DFT results

| Compound | Space group | Method | Result |
|---|---|---|---|
| AuCuHf | I4mm | r2SCAN meta-GGA | net spin moment (with spin-orbit coupling) 0.28 μB per formula unit |
| InAu4Ba | C2/m | r2SCAN meta-GGA | elastic constant (C46) -5.1 GPa |